| Compound | Space group | Functional | Result |
|---|---|---|---|
| La3Pt2Ge4 | C2/m | r²SCAN | (ρλ)_max (worst transport axis) 38.2 ×10⁻¹⁶ Ω m² |
| BaGa6Ni4 | #187 | r²SCAN | colour parameter L* 81; redness (a*) 2; CIELAB b* 13; colour coordinate C* (CIELAB) 13 |
| AgV4S8 | C2/m | HSE06 | calculated E_g (direct) 0.05 eV |
| GaSe3Th4 | #221 | r2SCAN+rVV10 | abs. cross section per particle volume (small sphere in water, 400–700 nm) 26 μm²/μm³; abs. cross section per particle volume (small sphere in water, 700–1350 nm) 8.1 μm²/μm³ |
| Cr2VW | #225 | r²SCAN | V 3d PDOS at E_F (states/eV/V atom) 0.46; W 5d PDOS at E_F (states/eV/W atom) 0.31; Cr 3d PDOS at E_F (states/eV/Cr atom) 0.45 |
| MoNb2Rh | #123 | r²SCAN | (ρλ)_max (worst transport axis) 8.76 ×10⁻¹⁶ Ω m² |
| AgBaMgSr | #38 | r²SCAN | density of electronic states at ε_F 0.70 per eV per atom |
| La2P4Si | #11 | r²SCAN | spectral position of the reflectivity minimum 610 nm; reflectance at the dip 32 % |
| As6Ca3HfZr2 | #12 | r²SCAN | mean net atomic charge of Ca from Bader analysis 1.41 e; mean net atomic charge of Hf from Bader analysis 1.89 e; mean net atomic charge of Zr from Bader analysis 1.84 e; mean net atomic charge of As from Bader analysis -1.64 e |
| AuGaHfPd | #216 | r²SCAN | density of electronic states at ε_F 0.37 per eV per atom |
| BaGa3Zn2 | #191 | r²SCAN | average QTAIM atomic volume of Ba 26.2 Å^3; average QTAIM atomic volume of Zn 17.0 Å^3; average QTAIM atomic volume of Ga 21.2 Å^3 |
| Ag2CuPd9 | #123 | r²SCAN | principal EFG component V_zz at the Cu site -0.30 ×10²¹ V/m²; EFG asymmetry parameter η at the Cu site 0.00; Cu NQCC (absolute value) 1.57 MHz; Cu NQR frequency ν_NQR (highest line) 0.785 MHz; principal EFG component V_zz at the Ag site 0.19 ×10²¹ V/m²; EFG asymmetry parameter η at the Ag site 0.00 |
| TmNiB4 | Pbam | r²SCAN | nearest-neighbour spacing d(B–B) 1.71 Å; NN Ni–B separation 2.20 Å; NN Tm–B separation 2.55 Å |
| Cr3NiS6 | #148 | r²SCAN | single-crystal elastic constant C11 144 GPa; single-crystal elastic constant C12 44.8 GPa; single-crystal elastic constant C13 44.7 GPa; single-crystal elastic constant C33 90.2 GPa; single-crystal elastic constant C44 34.5 GPa; single-crystal elastic constant C14 0.1 GPa |
| AlCa2GaO5 | #46 | r²SCAN | ΔE_f -2.98 eV per atom |
| Na2PuScSe4 | #10 | r2SCAN+rVV10 | net magnetization 0.62 Bohr magnetons per atom |
| Ca2O6PtRh | #12 | HSE06 | magnitude of the largest Rh magnetic moment within atomic spheres 0.54 Bohr magnetons; magnitude of the largest O magnetic moment within atomic spheres 0.12 Bohr magnetons |
| SrGa2O4 | P21 | r²SCAN | hole mass along an axis tilted 2° from [10−1] 4.4 m₀; hole mass along an axis tilted 28° from [101] 8.0 m₀; m_h* (∥ b) 8.6 m₀ |
| AlCu2InS4 | #121 | r²SCAN | electron band mass 0.22 m₀ |
| C4H10N8O8 | P21/c | r2SCAN+rVV10 shifted to the HSE06 gap | index of refraction for a-polarized light (589 nm) 1.63; refractive index n along [010] at λ = 589 nm 1.78; refractive index along c* at a wavelength of 589 nm 1.87 |
| CsK3Tl2Br6 | C2/m | r2SCAN+rVV10 | mean net atomic charge of Cs from Bader analysis 0.82 e; mean net atomic charge of K from Bader analysis 0.84 e; mean net atomic charge of Tl from Bader analysis 0.68 e; mean net atomic charge of Br from Bader analysis -0.78 e |
| CeO6Rb2Te | #225 | r²SCAN | r2SCAN-calculated gap in the absence of spin-orbit effects 1.77 eV |
| TiTa5Nb2 | I4/mmm | r²SCAN | shear modulus 54.4 GPa; Young's modulus 148 GPa; ν 0.37; crystallographic density D_x 13.2 g/cm³; bulk modulus B 184 GPa; A_U 0.09 |
| cubic double perovskite Ba2O6WZn | - | r²SCAN | electron band mass 1.60 m₀ |